compound, case, theory, remark, bond length averaged over the stretching bonds [angstrom]
α-quartz SiO₂(10-10) surface with 7.6 vicinal silanols/nm², "band of the Si-O stretch of OH bonded to Hf and Si (2 modes per cell) at the reacting site after the step O-H* + HfCl4 → O-HfCl3* + HCl, 1.3 nm² surface cell", rev-vdW-DF2, the product may have lower forms, 1.655